Computed values

Within DD-PBE0 on r²SCAN geometries, an interstitial Ag solute atom in hydrogenated amorphous silicon carbonitride SiCN:H (39% H) (in charge state -1, EF = (E_VBM + E_CBM)/2, averaged over the most favourable site per cell) (remark: not checked against measurements; the glass is a bond-switching model) is found to have a solution energy (against a free Ag atom) of -0.19 eV.